atomic oxygen on the Re(0001) surface following a 1000 L O2 exposure at 450 K was studied in r2SCAN (VASP), where its differential O adsorption energy at the final coverage equals -3.30 eV and its mean E_ad of atomic oxygen equals -3.52 eV. Within PET-MAD (a learned potential), oxygen on Ir(111), after 3 L of O2 at 350 K is found to have a differential O adsorption energy at the final coverage of -2.13 eV and a mean E_ad of atomic oxygen of -2.56 eV. atomic oxygen on the W(110) surface following a 1000 L O2 exposure at 250 K was studied in PET-MAD (a learned potential), where its differential O adsorption energy at the final coverage equals -4.42 eV and its mean E_ad of atomic oxygen equals -4.78 eV. Within the mean of r2SCAN and BEEF-vdW, oxygen on the Ru(0001)-supported Pd monolayer following 100 L O2 exposure at 300 K is found to have a differential O adsorption energy at the final coverage of -0.765 eV and a mean E_ad of atomic oxygen of -0.759 eV. atomic oxygen on the Mo(110) surface following a 1000 L O2 exposure at 250 K was studied in the mean of r2SCAN and BEEF-vdW, where its differential O adsorption energy at the final coverage equals -3.22 eV and its mean E_ad of atomic oxygen equals -3.78 eV. Within the mean of r2SCAN and BEEF-vdW, atomic oxygen on the Ru(0001) surface following a 1 L O2 exposure at 300 K is found to have a differential O adsorption energy at the final coverage of -2.85 eV and a mean E_ad of atomic oxygen of -2.84 eV. atomic oxygen on the Rh(111) surface following a 1000 L O2 exposure at 250 K was studied in r2SCAN (VASP, hop ceiling: 10), where its differential O adsorption energy at the final coverage equals -1.55 eV and its mean E_ad of atomic oxygen equals -1.85 eV. Within the mean of r2SCAN and BEEF-vdW, atomic oxygen on the Os(0001) surface following a 1000 L O2 exposure at 250 K is found to have a differential O adsorption energy at the final coverage of -1.77 eV and a mean E_ad of atomic oxygen of -2.13 eV. atomic oxygen on the Pt(111) surface following a 300 L O2 exposure at 600 K was studied in the mean of r2SCAN and BEEF-vdW (remark: a saddle wasn't confirmed), where its differential O adsorption energy at the final coverage equals -1.08 eV and its mean E_ad of atomic oxygen equals -1.07 eV. oxygen on the Pt(111)-supported Ru monolayer following 1 L O2 exposure at 600 K was studied in PET-MAD (a learned potential), where its differential O adsorption energy at the final coverage equals -4.16 eV and its mean E_ad of atomic oxygen equals -4.19 eV. atomic oxygen on the Ti(0001) surface following a 1.5 L O2 exposure at 350 K was studied in BEEF-vdW (VASP), where its differential O adsorption energy at the final coverage equals -5.60 eV and its mean E_ad of atomic oxygen equals -5.74 eV. Within PET-MAD (a learned potential), oxygen on the Ir(111)-supported Pt monolayer following 100 L O2 exposure at 300 K is found to have a differential O adsorption energy at the final coverage of -1.02 eV and a mean E_ad of atomic oxygen of -1.35 eV. atomic oxygen on the Pd(111) surface following a 30 L O2 exposure at 400 K was studied in PET-MAD (a learned potential), where its differential O adsorption energy at the final coverage equals -0.945 eV and its mean E_ad of atomic oxygen equals -1.74 eV. Within PET-MAD (a learned potential), oxygen on the Au(111)-supported Pd monolayer following 1 L O2 exposure at 600 K is found to have a differential O adsorption energy at the final coverage of -2.44 eV and a mean E_ad of atomic oxygen of -2.40 eV. atomic oxygen on the Zr(0001) surface following a 1 L O2 exposure at 600 K was studied in PET-MAD (a learned potential), where its differential O adsorption energy at the final coverage equals -7.05 eV and its mean E_ad of atomic oxygen equals -7.13 eV.